We ran r2SCAN on interstitial Cl in NbAl3 (I4/mmm) (another low site, Cl next to 5 Al and 1 Nb, host Al displaced off the lattice sites, 1.43 Å from the nearest ideal Al site) and found that its closest Cl-Al contact is 2.15 Å and its closest Cl-Nb contact is 2.33 Å.